Calculated properties

T-phase (P42/nmc) ZrO$_2$ (110) film with 6 layers of metal ions and vacuum on both sides, planes indexed in a 3.6 Å × 3.6 Å × 5.2 Å cell, 3 O → 2 N exchanges at a coverage of 1 per 26 Å² cell on each face by r²SCAN+rVV10 (remark: not checked against measurements; only metastable; rough) -> energy of a triplet state above the singlet 3.3 eV
a free-standing (-101) film of 8 cation layers cut from monoclinic (P21/c) Hf0.5Zr0.5O2, Hf and Zr in alternate planes, with 1 × (O added as a peroxide) on each face per 35 Å² cell by r²SCAN+rVV10 (remark: not checked against measurements; rough) -> energy of a triplet state above the singlet 3.4 eV